Simulation summary

Within DFT-r2SCAN, Ba2InGe2 [P4/mbm] is found to have a reflectance at 450 nm of 46 %, a reflectance at 550 nm of 49 %, a reflectance at 633 nm of 53 % and a reflectance at 650 nm of 53 %.
Within DFT-r2SCAN, tetragonal In3AgSc4 [P4/mmm] is found to have a reflectance at 450 nm of 50 %, a reflectance at 550 nm of 50 %, a reflectance at 633 nm of 49 % and a reflectance at 650 nm of 50 %.
Ca2Rh3IrAs4 [P-4m2] was studied in DFT-r2SCAN, where its reflectance at 450 nm equals 42 %, its reflectance at 550 nm equals 48 %, its reflectance at 633 nm equals 58 % and its reflectance at 650 nm equals 59 %.
HfTa2Nb2 [R-3m] was studied in DFT-r2SCAN, where its reflectance at 450 nm equals 45 %, its reflectance at 550 nm equals 43 %, its reflectance at 633 nm equals 60 % and its reflectance at 650 nm equals 65 %.
Within DFT-r2SCAN, tetragonal Co5Fe [P4/mmm] is found to have a reflectance at 450 nm of 57 %, a reflectance at 550 nm of 62 %, a reflectance at 633 nm of 64 % and a reflectance at 650 nm of 64 %.
Within DFT-r2SCAN, cubic Ti3CuSr4O12 [Im-3m] is found to have a reflectance at 450 nm of 12 %, a reflectance at 550 nm of 10 %, a reflectance at 633 nm of 18 % and a reflectance at 650 nm of 16 %.
Within r2SCAN+rVV10, monoclinic BiGaIn [P21/m] is found to have a reflectance at 450 nm of 83 %, a reflectance at 550 nm of 82 %, a reflectance at 633 nm of 80 % and a reflectance at 650 nm of 81 %.
tetragonal Sn4Pd3NiBa2 [P-4m2] was studied in DFT-r2SCAN, where its reflectance at 450 nm equals 41 %, its reflectance at 550 nm equals 57 %, its reflectance at 633 nm equals 60 % and its reflectance at 650 nm equals 62 %.